Computed values

At the r2SCAN+rVV10 level, AuCs2S4V (space group Fddd) shows a principal EFG component Vzz at the Cs site of -6.99 ×10²¹ V/m², an EFG asymmetry (Cs) of 0.84, an absolute value of the nuclear quadrupole coupling constant of cesium of 0.580 MHz, a highest NQR transition frequency for Cs of 0.115 MHz, a principal EFG component Vzz at the V site of -0.65 ×10²¹ V/m² and an EFG asymmetry (V) of 0.52.
According to r2SCAN, Nb2Pd3Rh3 (space group Pmmm) has a principal EFG component Vzz at the Nb site of 0.49 ×10²¹ V/m², an EFG asymmetry (Nb) of 0.78, an absolute value of the nuclear quadrupole coupling constant of niobium of 3.79 MHz and a highest NQR transition frequency for Nb of 0.599 MHz.
According to r2SCAN, Mo5SiTa6 (space group Immm) has a principal EFG component Vzz at the Si site of -0.61 ×10²¹ V/m² and an EFG asymmetry (Si) of 0.62.
At the r2SCAN level, Cs2KTlF6 (space group C2/m) shows a principal EFG component Vzz at the Cs site of -0.93 ×10²¹ V/m², an EFG asymmetry (Cs) of 0.57, an absolute value of the nuclear quadrupole coupling constant of cesium of 0.077 MHz, a highest NQR transition frequency for Cs of 0.016 MHz, a principal EFG component Vzz at the K site of 0.20 ×10²¹ V/m² and an EFG asymmetry (K) of 0.78.
According to r2SCAN, In2TiV (space group P4/mmm) has a principal EFG component Vzz at the Ti site of 2.60 ×10²¹ V/m², an EFG asymmetry (Ti) of 0.00, an absolute value of the nuclear quadrupole coupling constant of titanium of 15.5 MHz, a highest NQR transition frequency for Ti of 3.32 MHz, a principal EFG component Vzz at the V site of -0.91 ×10²¹ V/m² and an EFG asymmetry (V) of 0.00.
At the r2SCAN+rVV10 level, ClInO3Te (space group P21/c) shows a principal EFG component Vzz at the In site of 9.01 ×10²¹ V/m², an EFG asymmetry (In) of 0.98, an absolute value of the nuclear quadrupole coupling constant of indium of 168 MHz, a highest NQR transition frequency for In of 25.7 MHz, a principal EFG component Vzz at the Te site of -48.2 ×10²¹ V/m² and an EFG asymmetry (Te) of 0.03.
According to r2SCAN, Ca4F10Li (space group C2/m) has a principal EFG component Vzz at the Li site of -0.194 ×10²¹ V/m², an EFG asymmetry (Li) of 0.64, an absolute value of the nuclear quadrupole coupling constant of lithium of 0.187 MHz and a highest NQR transition frequency for Li of 0.100 MHz.
At the r2SCAN level, Mg4MnSe5 (space group C2/m) shows a principal EFG component Vzz at the Mn site of 0.041 ×10²¹ V/m², an EFG asymmetry (Mn) of 0.58, an absolute value of the nuclear quadrupole coupling constant of manganese of 0.331 MHz and a highest NQR transition frequency for Mn of 0.094 MHz.
At the r2SCAN+rVV10 level, Ca3MgP (space group P21/m) shows a principal EFG component Vzz at the Mg site of 0.70 ×10²¹ V/m², an EFG asymmetry (Mg) of 0.62, an absolute value of the nuclear quadrupole coupling constant of magnesium of 3.36 MHz, a highest NQR transition frequency for Mg of 0.947 MHz, a principal EFG component Vzz at the P site of 0.34 ×10²¹ V/m² and an EFG asymmetry (P) of 0.16.
According to r2SCAN, TiMoGe (space group Pmmn) has a principal EFG component Vzz at the Ti site of -3.34 ×10²¹ V/m², an EFG asymmetry (Ti) of 0.47, an absolute value of the nuclear quadrupole coupling constant of titanium of 19.9 MHz, a highest NQR transition frequency for Ti of 4.18 MHz, a principal EFG component Vzz at the Mo site of -4.02 ×10²¹ V/m² and an EFG asymmetry (Mo) of 0.52.
According to r2SCAN+rVV10, BiCaSn2 (space group P4/mmm) has a principal EFG component Vzz at the Ca site of 0.59 ×10²¹ V/m², an EFG asymmetry (Ca) of 0.00, an absolute value of the nuclear quadrupole coupling constant of calcium of 0.583 MHz, a highest NQR transition frequency for Ca of 0.125 MHz, a principal EFG component Vzz at the Sn site of 12.5 ×10²¹ V/m² and an EFG asymmetry (Sn) of 0.51.
At the r2SCAN level, Al3CuGe2Y3 (space group P-62m) shows a principal EFG component Vzz at the Al site of 0.99 ×10²¹ V/m², an EFG asymmetry (Al) of 0.88, an absolute value of the nuclear quadrupole coupling constant of aluminum of 3.53 MHz, a highest NQR transition frequency for Al of 0.951 MHz, a principal EFG component Vzz at the Ge site of -10.0 ×10²¹ V/m² and an EFG asymmetry (Ge) of 0.00.
According to r2SCAN, YCu2Al (space group R-3m) has a principal EFG component Vzz at the Y site of -1.97 ×10²¹ V/m², an EFG asymmetry (Y) of 0.00, a principal EFG component Vzz at the Cu site of 5.73 ×10²¹ V/m², an EFG asymmetry (Cu) of 0.00, an absolute value of the nuclear quadrupole coupling constant of copper of 30.5 MHz and a highest NQR transition frequency for Cu of 15.2 MHz.
At the r2SCAN level, Mg2NiGa8 (space group P4/mmm) shows a principal EFG component Vzz at the Mg site of 0.30 ×10²¹ V/m², an EFG asymmetry (Mg) of 0.00, an absolute value of the nuclear quadrupole coupling constant of magnesium of 1.44 MHz and a highest NQR transition frequency for Mg of 0.433 MHz.
At the r2SCAN level, BaIn3Pd (space group I4mm) shows a principal EFG component Vzz at the Ba site of 5.12 ×10²¹ V/m², an EFG asymmetry (Ba) of 0.00, an absolute value of the nuclear quadrupole coupling constant of barium of 29.2 MHz, a highest NQR transition frequency for Ba of 14.6 MHz, a principal EFG component Vzz at the Pd site of -0.82 ×10²¹ V/m² and an EFG asymmetry (Pd) of 0.00.
According to r2SCAN+rVV10, BiIn2Sn (space group P4/mmm) has a principal EFG component Vzz at the Bi site of -20.0 ×10²¹ V/m², an EFG asymmetry (Bi) of 0.00, an absolute value of the nuclear quadrupole coupling constant of bismuth of 204 MHz and a highest NQR transition frequency for Bi of 34.0 MHz.